Q: What does r2SCAN+D3(BJ) give for trigonal CdI₆Pb₂ in P3̄1m, #162?
A: The hole effective mass m_h* harmonically averaged over directions is 0.708 m_e.